Calculated properties

Compound	Symmetry	Case	Method	Result
tetragonal intermetallic La2ScCu	P4mm	-	DFT (r2SCAN)	quadrupole coupling size (Cu) 4.39 MHz; highest NQR line (Cu) 2.20 MHz
tetragonal intermetallic Ir2CrGa	I4/mmm	-	DFT (r2SCAN)	field gradient Vzz (Ir) 17.9 ×10²¹ V/m²; field gradient's asymmetry (Ir) 0.03; quadrupole coupling size (Ir) 353 MHz; highest NQR line (Ir) 176 MHz
monoclinic strontium scandium iridium oxide (Sr2ScIrO6)	C2/m	193Ir Mössbauer effect	DFT (r2SCAN)	quadrupole splitting (Ir) -0.25 mm/s; field gradient Vzz (Ir) -1.50 ×10²¹ V/m²; field gradient's asymmetry (Ir) 0.62
rhombohedral Sc2CBi	R-3m	-	DFT (r2SCAN)	daylight through a 10 nm film 30 %
tetragonal strontium rhodium oxide (SrRh2O4)	I4_1	-	DFT (r2SCAN)	mean Bader charge (Sr) 1.65 e; mean Bader charge (Rh) 1.22 e; mean Bader charge (O) -1.02 e
trigonal GeS (germanium monosulfide)	P3m1	-	r2SCAN+rVV10	rms displacement along one axis at 0 K (Ge) 0.050 Å; rms displacement along one axis at 0 K (S) 0.057 Å
orthorhombic yttrium nickel phosphide (Y2NiP)	Amm2	-	DFT (r2SCAN)	elastic constant (C44) 54.9 GPa; elastic constant (C55) 64.7 GPa; elastic constant (C66) 71.2 GPa
monoclinic chromium manganese boride (CrMnB)	C2/c	-	r2SCAN + spin-orbit coupling	orbital moments (spins along [0.44 0 1], Cr) -0.004 μB; orbital moments (spins along [0.44 0 1], Mn) 0.017 μB; orbital moments (spins along b, Cr) -0.006 μB; orbital moments (spins along b, Mn) 0.013 μB